DFT results

## SnGe4STe4 [#8], neutral Sn-on-Ge antisite defect (Sn_Ge) (site 4 of 4), 30 atoms per supercell, pure elements as reference
rev-vdW-DF2 results
remark: doubtful: it includes the strain energy of another functional's geometry
E_f: -0.2 eV

## HfGeZrTiO8 [#5], neutral Cu at an interstitial site (Cu_i), 24 atoms per supercell, pure elements as reference
WC results
remark: doubtful: it includes the strain energy of another functional's geometry
E_f: 4.7 eV

## NiTiSi2 [#123], neutral Ni vacancy (V_Ni), 32 atoms per supercell, pure elements as reference
PET-OMat-S (machine-learned potential) results
E_f: 0.9 eV

## Ga8Se5S3 [#156], neutral S vacancy (V_S) (site 1 of 3), 48 atoms per supercell, pure elements as reference
r2SCAN+D3(BJ)-ATM results
E_f: 3.7 eV

## Ga4TiHf [#119], neutral Hf vacancy (V_Hf), 24 atoms per supercell, pure elements as reference
PET-OMAD-S (machine-learned potential) results
E_f: 2.1 eV

## gamma-Ge3N4 [Fd-3m], neutral Ge vacancy (4-fold site), 28-atom cell, N-rich
PBEsol results
E_f: 7.9 eV

## PdSeS [P21/c], neutral S-on-Se antisite, 24-atom cell, from the pure elements
PET-OMat-S (machine-learned potential) results
remark: doubtful: it includes the strain energy of another functional's geometry
E_f: -0.1 eV

## Ga3In3LuMg [#115], neutral Mg-on-Lu antisite defect (Mg_Lu), 32 atoms per supercell, pure elements as reference
PET-MAD-S 1.6 (machine-learned potential) results
E_f: 1.5 eV

## CuIr [#123], neutral Ir vacancy (V_Ir), 32-atom supercell, Cu-rich conditions
PBEsol results
E_f: 1.2 eV

## In5P2AsSb2 [#8], neutral Sb-on-In antisite defect (Sb_In) (next to 3 P and 1 Sb), 30 atoms per supercell, pure elements as reference
AM05 results
remark: doubtful: it includes the strain energy of another functional's geometry
E_f: 1.5 eV

## Fe3Ag [Pm-3m], neutral Fe-on-Ag antisite, 32-atom cell, Fe-rich
AM05 results
remark: doubtful: it includes the strain energy of another functional's geometry
E_f: 0.8 eV

## MoTaN2 [#164], neutral N vacancy (V_N), 36 atoms per supercell, pure elements as reference
PET-OMat-S (machine-learned potential) results
E_f: 2.4 eV

## W2S3Se [#156], neutral Cu at an interstitial site (Cu_i), +1% biaxial (0001) strain, 24-atom supercell, elemental reference states
MACE-MPA-0+D3(BJ) (machine-learned potential) results
E_f: 0.6 eV

## magnesium silver antimonide [#119], neutral Mg vacancy (V_Mg), +1.2% biaxial (001) strain, 24-atom supercell, elemental reference states
PET-MAD-S 1.6 (machine-learned potential) results
E_f: 1.0 eV

## In2Al4N5P [P3m1], neutral In vacancy (4-fold site), 36-atom cell, from the pure elements
PET-OMat-S (machine-learned potential) results
E_f: 4.8 eV

## GaAlH6 [#74], neutral H vacancy (V_H) (next to 2 Ga), 32 atoms per supercell, pure elements as reference
PBE results
E_f: 0.6 eV

## NiP3 [Im-3], neutral Ni vacancy, 32-atom cell, Ni-rich
MACE-MPA-0 (machine-learned potential) results
E_f: 2.6 eV

## PbSnSSe [#160], neutral Sn-on-Pb antisite defect (Sn_Pb), 28 atoms per supercell, pure elements as reference
PET-OMAD-S (machine-learned potential) results
E_f: 0.2 eV

## Zn3CdO4 [#156], neutral O vacancy (V_O) (site 2 of 4), 32 atoms per supercell, pure elements as reference
PBE+D3(BJ) results
remark: doubtful: it includes the strain energy of another functional's geometry
E_f: 4.0 eV

## AlCu [P-6m2], neutral B interstitial, 36-atom cell, Cu-rich
vdW-DF-C09 results
remark: doubtful: it includes the strain energy of another functional's geometry
E_f: 1.5 eV

## ZnMg5O6 [#8], neutral Mg vacancy (V_Mg) (site 4 of 5), 36 atoms per supercell, pure elements as reference
SevenNet-0 (machine-learned potential) results
E_f: 7.2 eV

## Al3Sc5N8 [#35], neutral Sc vacancy (V_Sc) (site 3 of 4), 32 atoms per supercell, pure elements as reference
PBE results
remark: doubtful: it includes the strain energy of another functional's geometry
E_f: 8.8 eV

## HfZr2N3 [P2/m], neutral N interstitial, 24-atom cell, from the pure elements
PET-OMat-S (machine-learned potential) results
E_f: 2.9 eV

## fcc elemental ruthenium, neutral B at an interstitial site (B_i), 36 atoms per supercell, pure elements as reference
PBEsol results
E_f: -0.2 eV

## Ta2AsP [Imm2], neutral Ta vacancy (next to 4 As and 2 P), 36-atom cell, from the pure elements
MACE-MPA-0 (machine-learned potential) results
E_f: 2.0 eV

## HfSnS4 [Imma], neutral H interstitial, 24-atom cell, from the pure elements
r2SCAN results
E_f: 0.3 eV

## AlGa3As4 [#6], neutral As vacancy (V_As) (site 2 of 4), 32 atoms per supercell, pure elements as reference
PBE results
E_f: 3.2 eV

## Ge3Si3N8 [#44], neutral Si vacancy (V_Si) (6-fold site), 28 atoms per supercell, pure elements as reference
PBE results
E_f: 8.2 eV

## Al3InO6 [#146], neutral Al-on-In antisite defect (Al_In), 40 atoms per supercell, pure elements as reference
PBEsol results
E_f: -3.5 eV

## HfTaCN [R3m], neutral N vacancy, 28-atom cell, from the pure elements
MACE-MPA-0 (machine-learned potential) results
E_f: 2.7 eV

## Ge5SiN8 [#216], neutral N vacancy (V_N) (next to 3 Ge and 1 Si), 28 atoms per supercell, pure elements as reference
MACE-MPA-0 (machine-learned potential) results
E_f: 3.0 eV

## AlZnSc2 [#225], neutral Zn vacancy (V_Zn), 32 atoms per supercell, pure elements as reference
PET-MAD-S 1.6 (machine-learned potential) results
E_f: 1.6 eV